Computed values

With r2SCAN meta-GGA, we obtain for Rh$_{2}$P (dirhodium phosphide) (Fm$\bar{3}$m) a superconducting T$_{c}$ for a Coulomb pseudopotential of 0.10 of 0.00 K and a superconducting T$_{c}$ for a Coulomb pseudopotential of 0.16 of 0.00 K.

Calculations on PtGa (P2$_{1}$3) with r2SCAN meta-GGA yield a superconducting T$_{c}$ for a Coulomb pseudopotential of 0.10 of 0.00 K and a superconducting T$_{c}$ for a Coulomb pseudopotential of 0.16 of 0.00 K.

Calculations on Zr2GaGe3 (Amm2) with r2SCAN meta-GGA yield a superconducting T$_{c}$ for a Coulomb pseudopotential of 0.10 of 0.00 K and a superconducting T$_{c}$ for a Coulomb pseudopotential of 0.16 of 0.00 K.

With r2SCAN meta-GGA, we obtain for Sc$_{3}$AgGa$_{5}$ (P$\bar{6}$2m) a superconducting T$_{c}$ for a Coulomb pseudopotential of 0.10 of 8.0 K and a superconducting T$_{c}$ for a Coulomb pseudopotential of 0.16 of 4.8 K.

Calculations on ZrPtCu4 (F-43m) with r2SCAN meta-GGA yield a superconducting T$_{c}$ for a Coulomb pseudopotential of 0.10 of 0.00 K and a superconducting T$_{c}$ for a Coulomb pseudopotential of 0.16 of 0.00 K.

Calculations on Pt$_{5}$PbSi (P4/mmm) with r2SCAN meta-GGA yield a superconducting T$_{c}$ for a Coulomb pseudopotential of 0.10 of 0.00 K and a superconducting T$_{c}$ for a Coulomb pseudopotential of 0.16 of 0.00 K.

With r2SCAN meta-GGA, we obtain for Zr$_{3}$InN (Cmcm) a superconducting T$_{c}$ for a Coulomb pseudopotential of 0.10 of 0.31 K and a superconducting T$_{c}$ for a Coulomb pseudopotential of 0.16 of 0.00 K.

With r2SCAN meta-GGA, we obtain for Nb4InAlC2 (P-6m2) a superconducting T$_{c}$ for a Coulomb pseudopotential of 0.10 of 1.2 K and a superconducting T$_{c}$ for a Coulomb pseudopotential of 0.16 of 0.19 K.

With r2SCAN meta-GGA, we obtain for ScMgZn$_{2}$ (Fm$\bar{3}$m) a superconducting T$_{c}$ for a Coulomb pseudopotential of 0.10 of 0.00 K and a superconducting T$_{c}$ for a Coulomb pseudopotential of 0.16 of 0.00 K.

With r2SCAN meta-GGA, we obtain for Ti6Si2B (P-62m) a superconducting T$_{c}$ for a Coulomb pseudopotential of 0.10 of 0.00 K and a superconducting T$_{c}$ for a Coulomb pseudopotential of 0.16 of 0.00 K.

With r2SCAN meta-GGA, we obtain for LaIr2GeSi (I4mm) a superconducting T$_{c}$ for a Coulomb pseudopotential of 0.10 of 0.00 K and a superconducting T$_{c}$ for a Coulomb pseudopotential of 0.16 of 0.00 K.

With r2SCAN meta-GGA, we obtain for anti-CdI2-type disilver monofluoride a superconducting T$_{c}$ for a Coulomb pseudopotential of 0.10 of 0.00 K and a superconducting T$_{c}$ for a Coulomb pseudopotential of 0.16 of 0.00 K.

Calculations on Ni$_{2}$SbTe$_{2}$ (P6$_{3}$/mmc) with r2SCAN meta-GGA yield a superconducting T$_{c}$ for a Coulomb pseudopotential of 0.10 of 0.00 K and a superconducting T$_{c}$ for a Coulomb pseudopotential of 0.16 of 0.00 K.

With r2SCAN meta-GGA, we obtain for TiNbCu4 (Immm) a superconducting T$_{c}$ for a Coulomb pseudopotential of 0.10 of 0.28 K and a superconducting T$_{c}$ for a Coulomb pseudopotential of 0.16 of 0.00 K.

With r2SCAN meta-GGA, we obtain for delafossite CoPdO2 (R-3m) a superconducting T$_{c}$ for a Coulomb pseudopotential of 0.10 of 0.00 K and a superconducting T$_{c}$ for a Coulomb pseudopotential of 0.16 of 0.00 K.

With r2SCAN meta-GGA, we obtain for Pd$_{5}$TlAs (P4/mmm) a superconducting T$_{c}$ for a Coulomb pseudopotential of 0.10 of 0.00 K and a superconducting T$_{c}$ for a Coulomb pseudopotential of 0.16 of 0.00 K.